Simulation summary

Formula  Space group  Functional  Computed band gap E_g [eV]
strontium azide  C2/c  r2SCAN  3.64
WCs2Se4  Fd-3m  r2SCAN  1.97
Os4Re3Nb6Ta5  Cmmm  r2SCAN  0.00
AgAuC2N2  Immm  HSE06  2.45
Ti2Si  Pnma  PBE  0.00
Am2O2CN2  P-3m1  r2SCAN  0.61
Au2RbBr6Cl  Cc  r2SCAN+rVV10  0.96
Mg2TeSe  R32  HSE06+D3  3.02